- LiScNi2Sb2 (P-4m2): r2SCAN+rVV10 lowest Drude plasma frequency in any crystal direction 3.42 eV, maximum directional plasma frequency ωp,max 4.41 eV, rms group velocity of electrons at the Fermi energy 4.96 10⁵ m/s, ρ0λ 15.4 10⁻¹⁶ Ω m², ρ0λ along the optimal transport axis 13.3 10⁻¹⁶ Ω m², highest ρλ among the transport axes 23.0 10⁻¹⁶ Ω m²
- Pd3SrB2 (P6/mmm, #191): r²SCAN lowest Drude plasma frequency in any crystal direction 3.28 eV, maximum directional plasma frequency ωp,max 6.24 eV, rms group velocity of electrons at the Fermi energy 4.39 10⁵ m/s, ρ0λ 14.0 10⁻¹⁶ Ω m², ρ0λ along the optimal transport axis 9.7 10⁻¹⁶ Ω m², highest ρλ among the transport axes 17.9 10⁻¹⁶ Ω m²
- Ni2CaB2 (I4/mmm, #139): r²SCAN lowest Drude plasma frequency in any crystal direction 4.79 eV, maximum directional plasma frequency ωp,max 5.49 eV, rms group velocity of electrons at the Fermi energy 5.81 10⁵ m/s, ρ0λ 10.6 10⁻¹⁶ Ω m², ρ0λ along the optimal transport axis 9.4 10⁻¹⁶ Ω m², highest ρλ among the transport axes 14.5 10⁻¹⁶ Ω m²
- Ir4RbP3 (P4/mmm, #123): r²SCAN lowest Drude plasma frequency in any crystal direction 2.04 eV, maximum directional plasma frequency ωp,max 4.66 eV, rms group velocity of electrons at the Fermi energy 4.83 10⁵ m/s, ρ0λ 17.2 10⁻¹⁶ Ω m², ρ0λ along the optimal transport axis 13.6 10⁻¹⁶ Ω m², highest ρλ among the transport axes 36.0 10⁻¹⁶ Ω m²
- MgBaGe2 (Pnma, #62): PBEsol lowest Drude plasma frequency in any crystal direction 2.05 eV, maximum directional plasma frequency ωp,max 2.69 eV, rms group velocity of electrons at the Fermi energy 4.87 10⁵ m/s, ρ0λ 48.3 10⁻¹⁶ Ω m², ρ0λ along the optimal transport axis 37.2 10⁻¹⁶ Ω m², highest ρλ among the transport axes 63.2 10⁻¹⁶ Ω m²
- Pt3CuAl8 (I4/mmm): r²SCAN lowest Drude plasma frequency in any crystal direction 6.92 eV, maximum directional plasma frequency ωp,max 7.08 eV, rms group velocity of electrons at the Fermi energy 9.43 10⁵ m/s, ρ0λ 9.9 10⁻¹⁶ Ω m², ρ0λ along the optimal transport axis 9.7 10⁻¹⁶ Ω m², highest ρλ among the transport axes 10.3 10⁻¹⁶ Ω m²
- NbPS (Immm, #71): r²SCAN lowest Drude plasma frequency in any crystal direction 1.70 eV, maximum directional plasma frequency ωp,max 3.13 eV, rms group velocity of electrons at the Fermi energy 3.20 10⁵ m/s, ρ0λ 23.3 10⁻¹⁶ Ω m², ρ0λ along the optimal transport axis 18.2 10⁻¹⁶ Ω m², highest ρλ among the transport axes 49.1 10⁻¹⁶ Ω m²
- AlCu2Y2 (Cmmm, #65): r²SCAN lowest Drude plasma frequency in any crystal direction 2.55 eV, maximum directional plasma frequency ωp,max 5.17 eV, rms group velocity of electrons at the Fermi energy 5.02 10⁵ m/s, ρ0λ 14.9 10⁻¹⁶ Ω m², ρ0λ along the optimal transport axis 10.8 10⁻¹⁶ Ω m², highest ρλ among the transport axes 32.7 10⁻¹⁶ Ω m²
- SnGaBa (P63mc, #186): r²SCAN lowest Drude plasma frequency in any crystal direction 2.66 eV, maximum directional plasma frequency ωp,max 3.85 eV, rms group velocity of electrons at the Fermi energy 5.32 10⁵ m/s, ρ0λ 27.9 10⁻¹⁶ Ω m², ρ0λ along the optimal transport axis 17.6 10⁻¹⁶ Ω m², highest ρλ among the transport axes 39.2 10⁻¹⁶ Ω m²
- TiNi3P2 (Pmn21): PBEsol lowest Drude plasma frequency in any crystal direction 2.43 eV, maximum directional plasma frequency ωp,max 3.12 eV, rms group velocity of electrons at the Fermi energy 2.15 10⁵ m/s, ρ0λ 14.1 10⁻¹⁶ Ω m², ρ0λ along the optimal transport axis 12.7 10⁻¹⁶ Ω m², highest ρλ among the transport axes 18.1 10⁻¹⁶ Ω m²
- PdLaH4 (Cmcm, #63): PBEsol lowest Drude plasma frequency in any crystal direction 2.58 eV, maximum directional plasma frequency ωp,max 4.42 eV, rms group velocity of electrons at the Fermi energy 5.97 10⁵ m/s, ρ0λ 22.9 10⁻¹⁶ Ω m², ρ0λ along the optimal transport axis 16.7 10⁻¹⁶ Ω m², highest ρλ among the transport axes 40.0 10⁻¹⁶ Ω m²
- LaAgSb2 (P4/nmm): r2SCAN+rVV10 lowest Drude plasma frequency in any crystal direction 1.03 eV, maximum directional plasma frequency ωp,max 5.30 eV, rms group velocity of electrons at the Fermi energy 9.67 10⁵ m/s, ρ0λ 27.6 10⁻¹⁶ Ω m², ρ0λ along the optimal transport axis 18.9 10⁻¹⁶ Ω m², highest ρλ among the transport axes 374.3 10⁻¹⁶ Ω m²
- Li4ZnAl3 (P-4m2): r²SCAN lowest Drude plasma frequency in any crystal direction 5.45 eV, maximum directional plasma frequency ωp,max 5.56 eV, rms group velocity of electrons at the Fermi energy 10.28 10⁵ m/s, ρ0λ 17.3 10⁻¹⁶ Ω m², ρ0λ along the optimal transport axis 16.8 10⁻¹⁶ Ω m², highest ρλ among the transport axes 18.5 10⁻¹⁶ Ω m²
- NiSb2 (Pa-3, #205): r²SCAN lowest Drude plasma frequency in any crystal direction 2.69 eV, maximum directional plasma frequency ωp,max 2.69 eV, rms group velocity of electrons at the Fermi energy 4.40 10⁵ m/s, ρ0λ 31.6 10⁻¹⁶ Ω m², ρ0λ along the optimal transport axis 31.6 10⁻¹⁶ Ω m², highest ρλ among the transport axes 31.6 10⁻¹⁶ Ω m²
- Sn4NiSr (Cmcm, #63): PBE lowest Drude plasma frequency in any crystal direction 4.28 eV, maximum directional plasma frequency ωp,max 4.65 eV, rms group velocity of electrons at the Fermi energy 5.99 10⁵ m/s, ρ0λ 15.5 10⁻¹⁶ Ω m², ρ0λ along the optimal transport axis 14.4 10⁻¹⁶ Ω m², highest ρλ among the transport axes 16.9 10⁻¹⁶ Ω m²
- ZnCuCaSi2 (I-4m2, #119): r2SCAN+rVV10 lowest Drude plasma frequency in any crystal direction 4.43 eV, maximum directional plasma frequency ωp,max 5.21 eV, rms group velocity of electrons at the Fermi energy 8.84 10⁵ m/s, ρ0λ 18.2 10⁻¹⁶ Ω m², ρ0λ along the optimal transport axis 17.2 10⁻¹⁶ Ω m², highest ρλ among the transport axes 20.7 10⁻¹⁶ Ω m²
- CaSiH (Cmcm, #63): r²SCAN lowest Drude plasma frequency in any crystal direction 3.43 eV, maximum directional plasma frequency ωp,max 5.46 eV, rms group velocity of electrons at the Fermi energy 7.21 10⁵ m/s, ρ0λ 20.9 10⁻¹⁶ Ω m², ρ0λ along the optimal transport axis 12.3 10⁻¹⁶ Ω m², highest ρλ among the transport axes 32.1 10⁻¹⁶ Ω m²
- Heusler FeCo2Si: r²SCAN lowest Drude plasma frequency in any crystal direction 6.30 eV, maximum directional plasma frequency ωp,max 6.30 eV, rms group velocity of electrons at the Fermi energy 9.98 10⁵ m/s, ρ0λ 13.0 10⁻¹⁶ Ω m², ρ0λ along the optimal transport axis 13.0 10⁻¹⁶ Ω m², highest ρλ among the transport axes 13.0 10⁻¹⁶ Ω m²
- Ni2Po2I (R-3m, #166): r²SCAN lowest Drude plasma frequency in any crystal direction 1.60 eV, maximum directional plasma frequency ωp,max 4.15 eV, rms group velocity of electrons at the Fermi energy 5.24 10⁵ m/s, ρ0λ 21.3 10⁻¹⁶ Ω m², ρ0λ along the optimal transport axis 15.4 10⁻¹⁶ Ω m², highest ρλ among the transport axes 93.9 10⁻¹⁶ Ω m²
- Lu3Ni4Ir2B3 (C2): PBE lowest Drude plasma frequency in any crystal direction 1.82 eV, maximum directional plasma frequency ωp,max 2.39 eV, rms group velocity of electrons at the Fermi energy 2.55 10⁵ m/s, ρ0λ 32.6 10⁻¹⁶ Ω m², ρ0λ along the optimal transport axis 24.7 10⁻¹⁶ Ω m², highest ρλ among the transport axes 39.7 10⁻¹⁶ Ω m²
- Hg24Pb17Se11 (Amm2): r²SCAN lowest Drude plasma frequency in any crystal direction 0.33 eV, maximum directional plasma frequency ωp,max 4.84 eV, rms group velocity of electrons at the Fermi energy 7.92 10⁵ m/s, ρ0λ 29.5 10⁻¹⁶ Ω m², ρ0λ along the optimal transport axis 18.9 10⁻¹⁶ Ω m², spin polarization of the current (negative for minority spin) 0.0 %
- Sc2W2AlC2N (P63/mmc): r²SCAN lowest Drude plasma frequency in any crystal direction 1.05 eV, maximum directional plasma frequency ωp,max 1.60 eV, ρ0λ 45.5 10⁻¹⁶ Ω m², ρ0λ along the optimal transport axis 37.2 10⁻¹⁶ Ω m², highest ρλ among the transport axes 82.9 10⁻¹⁶ Ω m², rms group velocity of electrons at the Fermi energy 1.73 10⁵ m/s
- Bi2Rh6Cs3As4 (I4/mmm, #139): r²SCAN lowest Drude plasma frequency in any crystal direction 0.92 eV, maximum directional plasma frequency ωp,max 3.64 eV, ρ0λ 30.4 10⁻¹⁶ Ω m², ρ0λ along the optimal transport axis 21.0 10⁻¹⁶ Ω m², highest ρλ among the transport axes 301.1 10⁻¹⁶ Ω m², rms group velocity of electrons at the Fermi energy 5.48 10⁵ m/s
- Hf2AsS2 (R-3m, #166): r²SCAN lowest Drude plasma frequency in any crystal direction 0.85 eV, maximum directional plasma frequency ωp,max 4.29 eV, rms group velocity of electrons at the Fermi energy 5.76 10⁵ m/s, ρ0λ 23.0 10⁻¹⁶ Ω m², ρ0λ along the optimal transport axis 15.6 10⁻¹⁶ Ω m², highest ρλ among the transport axes 383.6 10⁻¹⁶ Ω m²